Calculated properties

crystal & symmetry & system & functional & remark & result \\
\hline
H at an interstitial site in amorphous In-Sn oxide (In:Sn = 5:1 at. ratio) & - & number of atoms: 155, sample index: 6 & DD-PBE0 & a learned potential made the glass; the activation energy is too high, to judge by measurements on In-Ga-Zn oxides & long-range E_m from the lowest-energy site in the +1 charge state 1.28 eV \\
SiO2 on the polar planes of GaN & - & O vacancy with added H (charge +3; 1.6 Å into the amorphous SiO2 from the interface at the Ga face (0001) of GaN; nearest its centre are H at 0.0 Å, O at 1.0 Å and O at 1.9 Å) in a stack & PBEsol on HSE06 geometries & atoms' shifts narrowly missed their lab check; one small model of the interface; atoms move off their sites; the passivant doesn't stay bonded at the defect & change in initial-state O 1s binding energy caused by the defect at one atom 2.7 Å from its centre 1.32 eV; change in initial-state O 1s binding energy caused by the defect at one atom 2.8 Å from its centre 1.80 eV; change in initial-state Si 2p binding energy caused by the defect at one atom 2.9 Å from its centre 1.79 eV; change in initial-state O 1s binding energy caused by the defect at one atom 3.1 Å from its centre 1.97 eV; change in initial-state N 1s binding energy caused by the defect at one atom 3.2 Å from its centre 1.17 eV; defect-induced chemical shift of the oxygen 1s binding energy (initial state, one atom, lower-valued of 2 environments at 3.4 Å from the defect centre) 1.40 eV \\
cyclo-CH2CH2CH2CH2CH2CH2 adsorption structure on Rh(100) & - & - & r2SCAN+rVV10//rev-vdW-DF2 & the same calculation in rev-vdW-DF2 missed its lab check & ΔE_ads (negative for stable adsorption) -0.93 eV; E_f (vs. CH4(g), H2(g)) 3.42 eV \\
cubic calcium fluoride & - & pair made of a sodium dopant on a calcium site and a native fluorine interstitial, charge 0, atom: F with 2 F at 1.64 to 1.84 Å, 1 Na at 2.18 Å and 1 Ca at 2.30 Å, part of the defect & r²SCAN & - & ground-state q_Bader(F) -0.16 e \\
HZO (HfZrO4) & No. 7 & pair made of a carbon dopant on an oxygen site and a gallium dopant on a hafnium site, polar orthorhombic phase, Hf and Zr in alternate (001) planes, charge +3, at a 3-fold site of O, C1 symmetry, local vibrational mode: the 3rd highest of 4 & r²SCAN & the structure may be metastable in r2SCAN & fraction of the mode's kinetic energy localized on the defect's C atom 0.62; fractional contribution to the kinetic energy of the mode from one oxygen atom located 1.43 Å from the defect carbon 0.15; fractional contribution to the kinetic energy of the mode from one oxygen atom located 1.44 Å from the defect carbon 0.08; fractional contribution to the kinetic energy of the mode from one oxygen atom located 1.40 Å from the defect carbon 0.07 \\
single-electron reduction of the [Ce(H3SiO4)(H2O)7]³⁺ complex to [Ce(H3SiO4)(H2O)7]²⁺ in water & - & ligand, in any protonation state: silicate & r2SCAN-D4/SMD//B3LYP-D4 with 12 explicit outer waters & the method's mean absolute error on like measurements is 0.30 V; Ce's f orbital was held fixed, which can move it by several kJ/mol & standard electrode potential vs SHE 0.98 V \\
the aqueous conversion of [Co(C2H3O2)3(H2O)3]⁻ (octahedral, quartet, ligand bound by 3 carboxyl O) to [Co(C2H3O2)3(H2O)2]⁻ (octahedral, quartet, ligand bound by 4 carboxyl O) & - & balanced by liquid water; ligand, in any protonation state: acetate & r2SCAN-D4/SMD//B3LYP-D4 with no outer waters & not checked against measurements & standard Gibbs energy change at 25 °C 3.7 kJ/mol \\
the reaction SiH3Cl* → SiH2Cl* + H* on Si/Ti-terminated Ti5Si3(0001) & - & - & r2SCAN+rVV10//rev-vdW-DF2 & the same calculation in rev-vdW-DF2 missed its lab check; the saddle has no imaginary mode on a rigid slab; run without spin, with rev-vdW-DF2's change with spin added; the program warned about an electronic state; the barrier may be too low, as DFT didn't follow the whole path; it probably has a faster way to split & transition-state energy relative to the gas-phase reactant -2.42 eV \\
bare MgO(100) surface & - & surface O atom (bonded to 5 Mg, and to Cl of the adsorbate; 0.2 Å above the adsorbate-free surface's top heavy atom) beside intact adsorbed ClF3, 0.71 nm⁻² coverage & PBEsol ΔSCF on r2SCAN+rVV10 geometries & its lab check passed, but had no case like this; at best metastable, as a reacted form is lower; less sure, as electrons probably drifted into a level that the hole pulls down & O 1s BE (vs. E_vac of the adsorbate-free surface, one-point calibration to experiment) 535.30 eV; O 1s chemical shift referenced to the substrate's own O 1s line 1.26 eV \\
an intermediate of the gas-phase ligand exchange RhCl(CO)2 + SiF4 → RhF(CO)2 + SiClF3 & - & singlet, with both the old and the new bonds & PBE0-D3(BJ)//ωB97X-D3(BJ) & not checked against measurements & enthalpy change from the free reactants at 298 K -2.0 kJ/mol \\
Si substituting for Hf at the 180° domain wall on (010) in ferroelectric orthorhombic (Pca2_1) Hf0.5Zr0.5O2 & - & with the tetragonal pattern reversed and the polar layers in register, which is locally Pbca, cations ordered in planes that alternate along c, at +1% biaxial strain across the polar axis, charge 0, defect at (0, 0, 0) of the non-polar parent's cell, one defect per 53 Å² of wall, wall moving with oxygen crossing the cation plane & LDA on r2SCAN+rVV10 geometries & not checked against measurements; a lower path may be missing & easier-direction activation barrier for a domain-wall step across the defect 0.710 eV; migration barrier for the domain-wall step through the defect, harder direction 1.169 eV; overall activation energy for the domain wall to cross the defect, easier direction 1.337 eV; E_a for domain-wall motion past the defect (overall, hard direction) 1.338 eV \\
amorphous ZrF4 & - & top Zr atom (originally bonded to 6 F) carrying 2 py (py = pyridine), 1.39 nm² cell & r2SCAN+rVV10 & one site of one small amorphous model & net Bader charge on the Zr atom 2.83 e; total Bader charge of the ligands 0.31 e; outward atomic displacement of Zr -0.04 Å; d_min(Zr–surface) 2.11 Å; CN of Zr to the surface (remaining bonds, excluding ligands) 5 \\
reaction of adsorbed cyclo[C(CH3)CH(O)CHCHCH] with adsorbed O to adsorbed cyclo[C(CH3)CH(O)CHCCH] and OH on Ir(100) & - & - & r2SCAN+rVV10//rev-vdW-DF2 & the same calculation in rev-vdW-DF2 missed its lab check; the barrier may be too low, as DFT didn't follow the whole path & activation barrier with respect to the separately adsorbed reactants 1.34 eV \\
amorphous In-Zn mixed oxide with a molar In-to-Zn ratio of 1:3 & - & In atom (bonded to 5 O; 3.76 Å from the defect) at an O vacancy with one H 3.0 Å away (charge -1; as H on metal; the missing O was bonded to 1 In and 3 Zn; the metals nearest to the vacant site are Zn at 1.4 Å, Zn at 1.5 Å, In at 2.1 Å, Zn at 2.5 Å and Zn at 3.2 Å) & r²SCAN & not checked against measurements; a learned potential made the glass; it may ionize in a larger cell; metals trap two of the electrons, and in HSE06 such forms are almost never as stable as charge +1; without the cell's charged background, about 0.2 eV higher per unit of positive charge; with the core hole its sign may differ & initial-state indium 1s core-electron binding energy minus its mean value in the film without defects -0.15 eV; initial-state ΔBE(In 1s) vs. the same atom without the defect -0.24 eV \\
wurtzite gallium nitride & No. 186 & pair made of an oxygen dopant on a nitrogen site and a vacancy on the nitrogen sublattice, charge +1, spin 1/2, about Cs symmetry, nucleus: N with 4 Ga at 1.94 to 1.95 Å, 3.73 Å from the atom with the most spin, mean of 2 alike & r2SCAN on HSE06 geometries & - & e²Qq/h (¹⁴N) 0.39 MHz; N↑ − N↓ in the atom's Voronoi cell 0.033 electrons \\
ruthenium (Ru) & No. 194 & (0001) cleavage with Co replacing Ru atoms at the fracture plane, 3.95 Co atoms/nm² (1 per 4 primitive surface cells), charge-neutral supercell, cleaved between atomic layers 2.13 Å apart & r²SCAN & not checked against measurements & change in rigid work of separation per Co atom relative to the pure crystal -0.54 eV; maximum traction under rigid separation 37.5 GPa; relative change in peak traction with respect to the pure crystal -5.4 % \\
wurtzite AlN & P63mc & Ca on Al's site next to Ca on Al's site, charge 0, spin 1, about C1 symmetry, nucleus: Al with 4 N at 1.86 to 1.90 Å, 3.81 Å from the atom with the most spin & PBEsol on HSE06 geometries & the isotropic part lacks core polarization & ²⁷Al isotropic hyperfine coupling constant -9.09 MHz; ²⁷Al dipolar hyperfine coupling b (A_∥ = a_iso + 2b) 0.22 MHz \\
the gas-phase protolysis WHCp2F + HF → WCp2F2 + H2 & - & - & r2SCAN-D4//ωB97X-D3(BJ) & the same calculation in ωB97M-V missed its lab check on transition metals' reaction enthalpies & enthalpy change of the reaction at 298 K -46.7 kJ/mol \\
the reaction Si3H8* → SiH3SiHSiH3* + H* on Si-terminated C54-TiSi2(111) precovered with 15.4 F per nm² & - & 1.36 nm² cell & rev-vdW-DF2 & the layer has a lower arrangement that the search missed; the surface itself rearranges; counts from the reactant's rearranged layer; the top may be too high, as its layer is in a higher form than the reactant's; may include a further rebuilding of the surface & Si-H bond length in the transition state (breaking bond) 2.01 Å; imaginary frequency of the transition state (magnitude, rigid slab) 528 cm-1; q_Bader(ads) at the TS -0.05 e; zero-point vibrational energy correction to the forward reaction barrier -0.04 eV \\
In-Ga-Zn oxide (amorphous, 1:2:1 metal atomic ratio) & - & O atom (bonded to 3 Ga; 2.76 Å from the defect) at an O vacancy holding one H (charge +1; as H on metal; the missing O was bonded to 2 Ga and 1 Zn; nearest metals Ga at 1.6 Å, Zn at 2.6 Å, Ga at 2.7 Å, Ga at 2.9 Å and Ga at 3.1 Å) & r²SCAN & such values missed their lab check; a learned potential made the glass & C_Q(¹⁷O) 5.84 MHz; asymmetry parameter of the nuclear quadrupole interaction 0.07 \\
Ge on Ga's site near the interface of amorphous Al2O3 on amorphous InGa3Zn2O8 & - & 0.6 Å into the amorphous InGa3Zn2O8 from interface 1, at a site bonded to 4 O & HSE06 & one site in one model; this method missed its lab check & isotropic Ge-73 hyperfine coupling constant of the atom with the largest spin density, charge state 0 -684.8 MHz \\
amorphous In-Zn mixed oxide with a molar In-to-Zn ratio of 5:1 & - & O atom (neighbours In at 2.05 Å (which has 5 O), In at 2.16 Å (5 O), Zn at 2.16 Å (5 O), Zn at 2.30 Å (4 O); 2.85 Å from the defect) at an O vacancy holding one H (charge +1; as H on metal; the missing O was bonded to 2 In and 1 Zn; nearest metals Zn at 1.9 Å, In at 2.2 Å, In at 2.5 Å, Zn at 3.2 Å and In at 3.2 Å) & r²SCAN & not checked against measurements; a learned potential made the glass; without the cell's charged background, about 0.2 eV higher per unit of positive charge; with the core hole its sign may differ & initial-state oxygen 1s core-electron binding energy minus its mean value in the film without defects 0.06 eV; initial-state ΔBE(O 1s) vs. the same atom without the defect 0.38 eV \\
amorphous Ga-Zn mixed oxide with a molar Ga-to-Zn ratio of 1:1 & - & O atom (of a hydroxyl; neighbours Zn at 2.05 Å (which has 4 O), Zn at 2.05 Å (4 O), Ga at 2.19 Å (5 O); H at 0.977 Å; 0.98 Å from the defect) at interstitial H (charge +1; as a hydroxyl; nearest metals Zn at 2.4 Å, Zn at 2.4 Å, Zn at 2.5 Å, Ga at 2.6 Å and Ga at 2.7 Å), smeared by 1 eV, energy axis anchored to the peak position measured for ZnO & r2SCAN with half a core hole & not checked against measurements; a learned potential made the glass; includes a lasting rearrangement of the glass & cross-section at the top of the only O K-edge NEXAFS peak 1.49 Mb \\
AbBcBbA BcCaCcB-stacked bilayer WSi2N4 with parallel layer orientation & - & compressive normal stress of 1 GPa across the layers, letters run bottom to top, capital letters denote anions & rev-vdW-DF2 & not checked against measurements & E_VBM − E_vac (top side) -5.147 eV; energy of the conduction band bottom with the top-side vacuum level set to zero -3.267 eV \\
Au(111)/wz-Ga0.67Sc0.33N(0001)/Au(111) heterostructure under short-circuit conditions & - & 8-cation-layer monodomain film, zigzag-chain ordering of the minority cation, abrupt interfaces, face-centered cubic gold strained to match & PBEsol on r2SCAN+rVV10 geometries & the same calculation in HSE06 missed its lab check & electron barrier height for polarization directed away from the interface 2.02 eV; φ_Bn at the interface where P points from the film into the electrode 1.53 eV; p-type SBH (polarization away from the interface) 0.99 eV; φ_Bp at the interface where P points from the film into the electrode 1.49 eV \\
amorphous SiO2 with 4.1 OH per nm² & - & reaction O-H* + O-Al(OMe)2* → (O)2Al(OMe)* + MeOH (later ligand exchange; following O-H* + Al(OMe)3 → O-Al(OMe)2* + MeOH; the grafted Al is bonded to one O and one OH of the surface), 1.45 nm² cell & r2SCAN+rVV10 & one patch of a glass that a learned potential made & ε_HOMO of the product slab relative to the vacuum level after removal of any volatile product -7.43 eV; vacuum-aligned lowest empty level of the slab after reaction and purge of any gaseous product -1.99 eV; net change over the step in the simulation cell's out-of-plane dipole (positive outwards, initial surface to final surface, any gas-phase product removed) 0.09 e Å \\
monoclinic HfO2 & P21/c & interstitial Ag, charge 0, spin 1/2, about C1 symmetry, nucleus: Ag with 3 O at 2.13 to 2.32 Å and 4 Hf at 2.57 to 2.83 Å, part of the defect and with the most spin & r2SCAN on HSE06 geometries & transition-metal guests' couplings missed their lab check; this charge is never the stable one & (A_∥ − A_iso)/2 for ¹⁰⁷Ag -10.7 MHz \\
gaseous CBr2I & - & name: dibromoiodomethyl radical & binary-encounter-Bethe (BEB) theory on Hartree-Fock orbitals with an ωB97M-V threshold & this method missed its lab check & maximum total electron-impact ionization cross section 14.4 Å² \\
As2Se3 (amorphous) & - & reaction As-Se + NH3 → As-NH2 + H-Se of one molecule with one As-Se bond, scission of a representative 2.41 Å bond, with 3 Se around the attacked arsenic and 2 As subtending 94° at the leaving selenium & rev-vdW-DF2 on r2SCAN+rVV10 geometries & barely checked against measurements; a learned potential made the glass; probably about 0.2 eV too low, to judge by coupled cluster on molecules; a higher saddle may lie on the way & energy of the transition state with respect to the separated reactants (free molecule and glass) 1.39 eV \\
crystalline InGaZnO4 (R3m) at a substitutional Sc doping level of 1.4×10²¹/cm³ (Ga-site fraction 11.1%) & - & Ga and Zn separated into different layers, periodic neutral dopants, undoped r2SCAN lattice parameters, site sym. m & r²SCAN & not checked against measurements; the cell's shape limits the site symmetry & mean bond distance between the scandium atom and its first neighbours 2.028 Å; shortest Sc nearest-neighbor distance 1.999 Å; maximum nearest-neighbor (NN) distance d_max of Sc 2.078 Å; off-centre displacement of scandium 0.03 Å; mean bond distance between the atom to be replaced and its first neighbours in the perfect host crystal 1.932 Å \\
Mn at the Σ3 CSL twist boundary on the (110) plane of bcc Mo & - & replacing Mo, 1.19 solute atoms per nm² & LDA + Landauer transport & the same calculation in r2SCAN missed its lab check on pure metals' clean boundaries; the functionals differ widely on the added resistance; what a magnetic solute adds depends strongly on the functional; the functionals differ on the solute's moment; may not be converged & solute contribution to the specific grain boundary resistance 0.049 fΩ m²; RA 0.776 fΩ m²; average probability of electron reflection 48.5 %; G/A (Landauer) 0.6248 ×10¹⁵ S/m² \\
SiHCl3(ad) → SiHCl2(ad) + Cl(ad) on Co/Si-terminated CoSi(100) precovered with PF3 at 4.3 × 10¹⁴ cm⁻² & - & slab cell with a surface area of 1.17 nm² & rev-vdW-DF2 & this method missed its lab check on clean surfaces' barriers; the saddle has no imaginary mode on a rigid slab; an earlier saddle may be higher & transition-state energy relative to the separately adsorbed products 1.79 eV; transition-state energy relative to the gas-phase reactant 0.70 eV \\